Task: estimate the DFT-r2SCAN result for Pd8Al (I4/mmm).
Answer: permittivity at 633 nm (ε1) -14 and permittivity at 633 nm (ε2) 18

Task: estimate the DFT-r2SCAN result for Ga9Ir2Sr3 (Immm, #71).
Answer: permittivity at 633 nm (ε1) -0.74 and permittivity at 633 nm (ε2) 20

Q: What does DFT-r2SCAN give for VFePd6 (P4/mmm)?
A: The permittivity at 633 nm (ε1) is -9.4 and the permittivity at 633 nm (ε2) is 30.

Q: What does DFT-r2SCAN give for Pd2Au3In (Fddd)?
A: The permittivity at 633 nm (ε1) is -7.3 and the permittivity at 633 nm (ε2) is 10.

Task: estimate the DFT-r2SCAN result for Zn2PtSr2 (C2/m, #12).
Answer: permittivity at 633 nm (ε1) -6.4 and permittivity at 633 nm (ε2) 10

Task: estimate the DFT-r2SCAN result for AlZn3Ag4Ba2 (P-4m2, #115).
Answer: permittivity at 633 nm (ε1) -14 and permittivity at 633 nm (ε2) 18

Task: estimate the DFT-r2SCAN result for Mg6Y2Ca (P6/mmm, #191).
Answer: permittivity at 633 nm (ε1) -7.4 and permittivity at 633 nm (ε2) 12

Q: What does DFT-r2SCAN give for Zn2Pd3La2 (Cmcm, #63)?
A: The permittivity at 633 nm (ε1) is -3.4 and the permittivity at 633 nm (ε2) is 14.

Task: estimate the DFT-r2SCAN result for Ga2Ni2Ge (P-3m1, #164).
Answer: permittivity at 633 nm (ε1) -1.5 and permittivity at 633 nm (ε2) 22

Task: estimate the DFT-r2SCAN result for Mg2LaSr (P4/mmm, #123).
Answer: permittivity at 633 nm (ε1) -2.9 and permittivity at 633 nm (ε2) 14

Task: estimate the DFT-r2SCAN result for PtMo6Ge (Pm-3, #200).
Answer: permittivity at 633 nm (ε1) 4.1 and permittivity at 633 nm (ε2) 43

Q: What does DFT-r2SCAN give for Pt9Hf2Mg (P4/mmm, #123)?
A: The permittivity at 633 nm (ε1) is 23 and the permittivity at 633 nm (ε2) is 34.